Within r²SCAN, Ag4Cl3F [No. 59] is found to have an energy above the convex hull of 44 meV atom⁻¹, an E_coh of 2.76 eV/atom and a mass per unit volume of 5.48 g/cc.